Computed values

| Formula | Symmetry | System | Method | Remark | Result |
|---|---|---|---|---|---|
| OH-covered wurtzite CoO(0001) (5.7 bridging OH/nm²) as a model for the native oxide on Co | - | reaction MoCl5 → MoCl4* + Cl* at a full inhibitor layer of acetylacetone (enol) (bound by Hacac + OH* → C5H7O2* + H2O; 2.8 per nm²), 1.40 nm² of surface per supercell | HSE06-D3(BJ)//r2SCAN+rVV10 | not checked against measurements; a higher saddle may lie on the way; from a constrained structure, not a true saddle; its electronic state is in doubt | ΔETS (vs. separated reactants) -2.24 eV; ETS − EIS, with the adsorbed state as initial state (IS) 1.44 eV; change in transition-state energy due to the inhibitor (inhibited − uninhibited, most favorable site on each) 1.99 eV |
| the gas-phase dissociative electron attachment e⁻ + IrOBr2 → IrBr2⁻ + O | - | - | r2SCAN-D4//ωB97X-D3(BJ) | not checked against measurements; includes a large, rough spin-orbit shift | 0 K thermochemical limit for the reaction 1.73 eV |
| SiBr3N(CH3)2 surface species on a TaSi2(10-12) slab with silicon termination | - | - | detailed balance with unit sticking on rev-vdW-DF2 | this method missed its lab check on binding energies | log10(k_des/s⁻¹) at 200 °C 10.6; log10(k_des/s⁻¹) at 300 °C 11.9; log10(k_des/s⁻¹) at 400 °C 12.8 |
| (10-10)-plane 180° domain wall of wz-Al0.500Ga0.500N | - | zigzag inversion domain boundary (IDB*), single random configuration of 216 sites | LDA on r2SCAN+rVV10 geometries | not checked against measurements | domain wall formation energy per unit area 308 mJ/m²; mean barrier for uniform one-step translation of the domain wall without kinks or nuclei 543 mJ/m² |
| zinc-blende indium(III) phosphide | F-43m | hydrogen substituting for phosphorus, charge state 0, off-center H resembling a vacancy-interstitial pair, defect density 1e20 cm⁻³, RTA at 300 K | r2SCAN + T-matrix and Boltzmann transport | this method missed its lab check | 50% accumulation frequency of the lattice thermal conductivity 0.76 THz; mean free path below which phonons carry 50% of the heat 710 nm |
| gaseous TaCl3Br | - | name: bromotrichlorotantalum | ωB97M-V//ωB97X-D3(BJ) | a ground state's spin is unsure | proportion of Ta 5d character in the extra electron's orbital in the optimised anion structure 70 %; proportion of Cl 3p character in the extra electron's orbital in the optimised anion structure 16 %; proportion of Br 4p character in the extra electron's orbital in the optimised anion structure 6 %; added-electron orbital character not attributable to occupied free-atom shells (geometry-optimized anion) 7 %; excess-electron orbital RMS radius (optimised anion) 1.7 angstrom |
| gaseous Al(CH3CH(CH2)CH3)2(MeCp) | - | 10 Pa in 100 Pa N2 | unimolecular rate theory on ωB97M-V//PBE0-D3(BJ) | this method missed its lab check on main-group rates | log10 of the total unimolecular decomposition rate constant in s⁻¹ at 100 °C, one-step channels -7.2; log10 of the total unimolecular decomposition rate constant in s⁻¹ at 200 °C, one-step channels -3.0; log10 of the total unimolecular decomposition rate constant in s⁻¹ at 300 °C, one-step channels -0.1; log10 of the total unimolecular decomposition rate constant in s⁻¹ at 400 °C, one-step channels 1.8; temperature at which the total single-step unimolecular decomposition rate constant reaches 0.01 s⁻¹ 230 °C |
| hexagonal LaPd2Al3 | P6/mmm | r2SCAN-relaxed structure | r2SCAN | - | resistivity–mean free path product for transport along a, constant-λ approximation 10.7 ×10⁻¹⁶ Ω m²; ρλ along the c axis at constant λ 15.4 ×10⁻¹⁶ Ω m²; ρ×λ figure of merit (constant mean free path, from the isotropic average of the conductivity tensor) 11.9 ×10⁻¹⁶ Ω m² |
| Al3Ti | I4/mmm | (103) surface, outer planes as cut: Ti/Al/Al/Al at depths of 0.0/0.6/1.1/1.7 Å, axes: 3.8 × 3.8 × 8.6 Å | optB88-vdW//rev-vdW-DF2 | not checked against measurements | surface formation energy (at mid-range chemical potentials) 2.50 J m-2 |
| Ag atom inserted into amorphous As2Se3 | - | defect charge 0, energetically preferred site of each cell, arithmetic mean over cells | DD-PBE0 on r2SCAN geometries | not checked against measurements; a learned potential made the glass; charge or spin leaves the guest in some cells; the guest binds to a flaw of the glass in some cells | solution energy referenced to the isolated Ag atom -2.11 eV |
| HF-mediated Si–N bond breaking with H3O⁺ participation in the Si(NH2)3-NH2 cluster model of SiN_x in aqueous media | - | extra explicit H2O: 3, etchant: 1 mol/L, preassociated, mechanism: associative | ωB97M-V/SMD//B3LYP-D4 | this method missed its lab check | electronic energy change from the isolated reactants to intermediate 3 (adduct) -208.5 kJ/mol; ΔE(INT4, adduct) vs. separated reactants -203.8 kJ/mol; electronic energy of the fourth transition state relative to the separated reactants (Si-F forms) -175.2 kJ/mol; electronic energy of INT5 (adduct) relative to the isolated reactants -256.5 kJ/mol; electronic energy of the sixth intermediate relative to the separated reactants (adduct) -257.1 kJ/mol; electronic energy of TS5 (Si–N bond cleavage) relative to the separated reactants -216.2 kJ/mol |
| silanol-terminated SiO2(101) in the α-cristobalite structure, αOH = 4.9 OH/nm² (single silanols only) | - | reaction O-MoCl4* + AlHMe2 → O-MoHCl3* + AlMe2Cl (ligand swap with a co-reactant; following O-H* + MoCl5 → O-MoCl4* + HCl; the grafted Mo is bonded to one O of the surface), slab model with a 1.63 nm² lateral cell | r2SCAN+rVV10 | not checked against measurements; a lower path may exist | surface reaction barrier from the adsorbed reactant, E_act 0.09 eV; relative energy of the transition state (zero = separated reactants) -1.67 eV; ΔE‡_rev (adsorbed products) 0.30 eV; ΔE‡_overall, largest rise from any state to a subsequent one, desorption step included 1.17 eV |
| diamond-cubic germanium | Fd-3m | lithium interstitial migration, path: the lowest for long-range travel, charge +1 | PBEsol | the same calculation in r2SCAN missed its lab check | activation volume for migration (positive when the barrier increases with pressure) 2.9 Å³; dE_m/dε for in-plane biaxial strain, (001) plane (ε > 0 in tension) -14 meV/%; lowest (signed) strain coefficient of the migration energy among orientations, under uniaxial tension along [110] -15 meV/%; upper limit over orientations of the slope of hopping barrier versus tensile strain, uniaxial loading along [110] 2 meV/% |
| clean W(110) surface | - | reaction AlMe2(OiPr) → AlMe(OiPr)* + Me* (AlMe2(OiPr) = isopropoxodimethylaluminium) at a full inhibitor layer of acetic acid (bound by AcOH → C2H3O2* + ½ H2; 7.4 per nm²), less one molecule per cell,, 1.48 nm² supercell, gas pressure 10 Pa | transition-state theory on optB88-vdW//r2SCAN+rVV10 | not checked against measurements; from a constrained structure, not a true saddle; the inhibitors move aside, over an unknown barrier; with estimated vibrations | Arrhenius Ea of the reaction from the adsorbed state at 250 °C 1.87 eV; base-10 logarithm of the unimolecular rate constant from the adsorbed state in s⁻¹ at 250 °C -7.3; base-10 logarithm of the reverse rate coefficient in s⁻¹ at 250 °C -6.4; decadic logarithm of the reaction probability per incident molecule at 250 °C -20.5 |
| Si(CH3)2(CHCH2)(a) → Si(CH3)(CHCH2)(a) + CH3(a) on the copper (111) surface | - | - | rev-vdW-DF2 | - | r(Si···C) of the scissile bond in the transition structure 3.48 angstrom; ν‡ (magnitude of the imaginary frequency, fixed slab) 22 cm^-1; net charge on the adsorbate at the saddle point (Bader partitioning) -0.18 e; zero-point vibrational energy correction to the forward reaction barrier -0.10 eV |
| bare Ru(0001) | - | reaction HfCl4 → HfCl3* + Cl* at a full inhibitor layer of benzaldehyde (bound by benzaldehyde → C7H5O* + ½ H2; 2.5 per nm²), less one molecule per cell,, 1.57 nm² cell | r2SCAN+rVV10 | not checked against measurements; an unconfirmed saddle; the inhibitors move aside, over an unknown barrier | ΔETS (vs. separated reactants) -0.72 eV; ETS − EIS, with the adsorbed state as initial state (IS) 0.91 eV; change in transition-state energy due to the inhibitor (inhibited − uninhibited, most favorable site on each) 2.09 eV |
| carbon–chlorine neutral-atom pair in isolation | - | CM-frame energies, classical scattering off the repulsive wall of the lowest electronic state found | scalar-relativistic ωB97M-V | not checked against measurements | transport cross-section σtr at E = 100 eV 2.01 Å²; transport cross-section σtr at E = 300 eV 1.06 Å²; transport cross-section σtr at E = 1000 eV 0.423 Å²; transport cross-section σtr at E = 3000 eV 0.161 Å² |
| amorphous Ga-Zn oxide (Ga:Zn = 1:2) | - | Ga atom (neighbours O at 1.92, 1.93, 1.96 and 1.99 Å; H at 1.62 Å; nearest metal Zn at 2.97 Å; 1.62 Å from the defect) at an O vacancy holding two H (charge 0; as two H on metals; the missing O was bonded to 1 Ga and 3 Zn; nearest metals Zn at 1.6 Å, Ga at 1.9 Å, Zn at 1.9 Å, Zn at 3.0 Å and Zn at 3.2 Å) | LAK on r2SCAN geometries | such values missed their lab check; a learned potential made the glass; the sign means little, as η is near 1 | C_Q (e²qQ/h) of ⁷¹Ga 16.6 MHz; EFG asymmetry parameter η 0.95 |
| Al-doped monoclinic ZrO2 (P21/c) with Al on 18.8% of cation sites and charge-compensating vacancies on 4.69% of O sites | - | zero pressure, one Zr26Al6O61 SQS | HSE06 | not checked against measurements | min(apc, bpc, cpc) 5.072 angstrom; intermediate pseudo-cubic cell parameter 5.129 angstrom; long-axis lattice parameter of the pseudocubic cell 5.252 angstrom |
| wurtzite GaN with Dy on 8.33% of the cation sites | - | stress-free, one quasi-random Ga44Dy4N48 cell, single domain | r2SCAN+rVV10 | - | electronic (clamped-ion) part of the piezoelectric coefficient e33 -0.87 C m⁻²; e33, ionic part 1.94 C m⁻²; elastic constant C33 without internal-strain relaxation 425 GPa |
| sapphire (aluminum oxide) | - | hydrogen-vacancy pair (H_i–Vac_Al), charge -2, C1 symmetry, atom: the defect's H, with 1 O as neighbours | r2SCAN | - | highest single-atom vibrational wavenumber with all other atoms frozen 3281 cm^-1; Einstein wavenumber along the intermediate principal axis (all other atoms fixed) 1020 cm^-1; lowest vibrational wavenumber from the single-atom partial Hessian (all other atoms frozen) 849 cm^-1 |
| oxidation of the Si-Si linkage in SiH(SiH3)2-SiH3 (a molecular model of silicon) in aqueous media with H2O2 as the oxidant | - | stepwise oxidation mechanism, 3 additional explicit waters, etchant concentration 1 mol/L | LC-ωPBE-D3(BJ)/SMD//B3LYP-D4 | this method missed its lab check; in ωB97M-V/SMD it lies below a neighboring minimum, so is no barrier from that side | ΔG(separated reactants → TS1) for Si-O formation with 2 H transfers at 25 °C 101.6 kJ/mol |
| Ga–O bond cleavage in Ga(OH)2(H2O)-OGa(OH)2(H2O) (Ga2O3 cluster model) by HF2⁻ and NH4⁺ in aqueous solution | - | route starting with metal binding of the new group, in 1 M pre-associated etchant with 3 extra explicit solvent waters | r2SCAN-D4/SMD//B3LYP-D4 | this method missed its lab check; includes the metal's uptake of water; the metal may hold too few waters; forms with a further bridge, which can be much lower, were left out | ΔGRC relative to isolated reactants (T = 25 °C) -25.0 kJ/mol; Gibbs free energy of the first transition state (Ga-F bond formation) relative to the separated reactants at 25 °C -0.5 kJ/mol; ΔG for forming the first intermediate, with the bond unbroken and a new non-water ligand on the metal, from the separate reactants at 25 °C -28.5 kJ/mol; ΔG of TS2 vs. separated reactants (Ga–F formation, 25 °C) -12.5 kJ/mol; free energy of intermediate 2, with the bond unbroken and a new non-aqua ligand on the metal centre, relative to the isolated reactants at 25 °C -53.7 kJ/mol; Gibbs energy ΔG of the Ga–O bond-breaking transition state TS3 at 25 °C referenced to infinitely separated reactants -23.2 kJ/mol |
| wurtzite Al0.67Sc0.33N with 2.08% Zn and 2.08% Si on the cation sublattice | - | zero pressure, one Al30Sc16SiZnN48 SQS | r2SCAN | the same calculation in r2SCAN+rVV10 missed its lab check | thickness coupling coefficient kt² 19.1 % |
| amorphous multicomponent oxide with In, Ga and Zn cations in a mole ratio of 2:3:1 | - | O vacancy (charge +1; the missing O was bonded to 1 In, 1 Ga and 2 Zn; nearest metals Zn at 1.9 Å, Zn at 1.9 Å, Ga at 2.0 Å, In at 2.4 Å and In at 3.3 Å) | HSE06 | not checked against measurements; a learned potential made the glass; the structure isn't a minimum in HSE06 | relative energy referenced to the average of the two adjacent charge states (if positive, not stable at any Fermi level) 0.85 eV |
| gas-phase dissociative ionization e⁻ + Pt(acac) → Pt⁺ + acac + 2 e⁻ | - | acac: acetylacetonato | ωB97M-V//ωB97X-D3(BJ) | not checked against measurements; far from the other functionals; includes a large, rough spin-orbit shift | 0 K thermochemical limit for the reaction 11.47 eV |
| reaction CpH* → (Cp)* + H* on Si-terminated hexagonal MoSi2(10-11) | - | - | RPBE//rev-vdW-DF2 | - | intrinsic activation energy of the surface step, from the adsorbed reactant 1.07 eV; transition-state energy relative to the gas-phase reactant 0.66 eV |
| gaseous NbOCl⁺ | - | doublet, cation of: chlorooxoniobium | ωB97X-D3(BJ) | - | ZPE correction 0.112 eV |
| H2S adsorbed on Co(0001) precovered with 1 ML H in fcc hollows | - | molecular adsorbate, areal density 1.19 nm⁻² | r2SCAN+rVV10 | - | E_def(surface) 0.00 eV; deformation energy of the adsorbate 0.00 eV; ΔE_int of the deformed adsorbate and slab -0.19 eV; ΔEc,nl on adsorption (nonlocal dispersion term) -0.13 eV; ΔE_ZPE on adsorption 0.02 eV; largest harmonic wavenumber of the adsorbed species 2701 cm^-1 |
| cubic CoSi (cobalt monosilicide) | P2_13 | substrate-free layer, 0.44 nm thick, parallel to the (100) plane, 8 atomic planes, Co/Si-terminated top and bottom, each cut 1.32 Å above the next Co/Si plane, 300 K, J ∥ higher-σ in-plane <100> axis | r2SCAN | not checked against measurements; magnetic here, unlike the bulk, perhaps spuriously; functionals differ widely on its moments | ballistic conductance per unit width for a Fermi level shift of -0.2 eV 1.35 G₀/nm; ballistic conductance per unit width for a Fermi level shift of -0.1 eV 1.47 G₀/nm; ballistic conductance per unit width for a Fermi level shift of +0.1 eV 1.68 G₀/nm; ballistic conductance per unit width for a Fermi level shift of +0.2 eV 2.43 G₀/nm |
| the reaction SiH3Cl* → SiH3* + Cl* on Si-terminated NiSi2(111) | - | - | rev-vdW-DF2 | this method missed its lab check | intrinsic activation energy of the surface step, from the adsorbed reactant 0.55 eV; transition-state energy relative to the gas-phase reactant 0.26 eV |
| 4H-SiC(0001), with one OH on each top Si atom | - | reaction O-H* + MoCl5 → O-MoCl4* + HCl, 0.98 nm² cell, gas at 10 Pa | transition-state theory on HSE06-D3(BJ)//r2SCAN+rVV10 | r2SCAN+rVV10 missed its lab check on sticking probabilities; a higher saddle may lie on the way; on the hexagonally stacked one of this polytype's two terraces | log10 of the net rate per site in s⁻¹ at 150 °C, ignoring competing reactions -2.9; log10 of the net rate per site in s⁻¹ at 250 °C, ignoring competing reactions -2.8; log10 of the net rate per site in s⁻¹ at 350 °C, ignoring competing reactions -2.7; log10 of the net rate per site in s⁻¹ at 450 °C, ignoring competing reactions -2.6 |